{"formula": "Co5 Cu2(11-20) surface", "sg": "R-3m", "case": "3.7 Å thick film", "xc": "DFT-PBEsol", "work function Φ [eV]": 4.47}
{"formula": "Ce1 Sb1 Te1", "case": "(001) slab, t ≈ 9 Å, outermost Te atoms replaced with S", "xc": "WC", "work function Φ [eV]": 4.04}